First-principles data

clean Ta(110), Cl atom (bonded to 3 Ta of the surface) of reacted TaCl5 (split into Cl3Ta (on Ta) and 2 × Cl (on Ta)), coverage 0.81 × 10¹⁴ cm⁻² by r²SCAN ΔSCF on r²SCAN+rVV10 geometries (remark: its lab check passed, but had no case like this; other products may be lower) → Cl 2p3/2 core-level binding energy relative to E_F (calibrated against one experimental peak) 199.67 eV
clean Ru(0001), band of the symmetric C-H stretch of CH3 bonded to C (2 modes per cell) at the reacting site after the step ZnEt2 → ZnEt* + Et*, slab model with a cell area of 1.0 nm² by rev-vdW-DF2 (remark: the product may have lower forms) → bond length averaged over the stretching bonds 1.105 Å
adsorbed AlH(CH3)2 on RhAl(110) (mixed Al/Rh termination, Cl precoverage 5.9 nm⁻²), periodic surface cell of 1.01 square nanometres by rev-vdW-DF2 (remark: a bond is so stretched that an adsorbate may be little more than its pieces; the layer rearranges into a higher form than its reference, and a lower one may exist; it may split as it lands) → d(Al_ads–Rh_surf), shortest 2.58 Å, shortest Al_ads–Al_surf distance 2.87 Å, d(C_ads–Rh_surf), shortest 2.29 Å, d(H_ads–Rh_surf), shortest 1.64 Å, length of the longest Al-C bond within the adsorbed species 2.22 Å
amorphous In-Ga-Zn oxide (In:Ga:Zn = 1:3:6), O atom (bonded to 1 Ga and 3 Zn; 3.35 Å from the defect) at an O vacancy (charge 0; the missing O was bonded to 2 Ga and 2 Zn; nearest metals Ga at 1.5 Å, Zn at 1.6 Å, Zn at 2.3 Å, Ga at 2.7 Å and Ga at 3.5 Å) by LAK on r²SCAN geometries (remark: such values missed their lab check; a learned potential made the glass; the sign means little, as η is near 1) → C_Q (e²qQ/h) of ¹⁷O 1.92 MHz